Crystal & Symmetry & System & Theory & Result \\
\hline
Hf2Ni3CuAl2 & P3m1 & (11-20) surface, 10.2 Å film & r2SCAN+rVV10 & density of states within about 0.2 eV of the Fermi level 0.635 states/eV per atom \\
TaPtS$_2$Se$_2$ & P3m1, No. 156 & - & LDA & density of states within about 0.4 eV of the Fermi level 0.315 states/eV per atom \\